First-principles data

ZrSiO4 (space group P21) / r2SCAN / average Si-site bond length (7 nearest neighbors) 2.078 Å